Simulation summary

crystal & space group & theory & bandwidth of hyperbolic dispersion [eV] & mean interband ε″ (800–2500 nm) \\
\hline
Ni$_3$PtSb$_4$Sr$_2$ & #115 & r2SCAN & 0.00 & 30 \\
AgCu$_8$Mg$_3$ & #156 & r2SCAN & 0.00 & 35 \\
Au$_2$GaScZn$_2$ & #164 & r2SCAN & 0.00 & 65 \\
CaSr$_2$Zn$_9$ & #166 & r2SCAN & 0.00 & 59 \\